{"compound": "Mn₃O₂F₄", "space_group": "P2₁/c", "method": "r²SCAN+U", "site-resolved magnetic moment (O) [Bohr magnetons]": -0.08}